[DFT (r2SCAN)] YTiNi (P4/nmm): plasma energy = 3.3 eV, root mean square Fermi speed = 0.28 ×10⁶ m/s, states of both spins at Fermi level = 1.03 per eV per atom, electron phonon coupling lambda = 0.49, transport electron phonon coupling = 0.50, phonon energy below which half of the transport coupling lies = 16 meV
[r2SCAN with spin–orbit coupling] Y2ZnPtO6 (P21/c), holes: highest power factor over relaxation time (300 K) = 9.2 ×10¹⁰ W/(m K² s), highest power factor over relaxation time (600 K) = 14 ×10¹⁰ W/(m K² s), highest power factor over relaxation time (900 K) = 14 ×10¹⁰ W/(m K² s)
[DFT (r2SCAN)] MoRu3 (P-6m2): highest mode slope = 1.4 cm-1/GPa, highest mode Gruneisen parameter = 1.97, least Gruneisen parameter of modes from 50 cm-1 = 1.34, bulk modulus = 314 GPa
[HSE06 with spin–orbit coupling] RuMo2Se4 (P-1), p-type conduction: highest power factor over relaxation time (300 K) = 4.2 ×10¹⁰ W/(m K² s), highest power factor over relaxation time (600 K) = 13 ×10¹⁰ W/(m K² s), highest power factor over relaxation time (900 K) = 22 ×10¹⁰ W/(m K² s)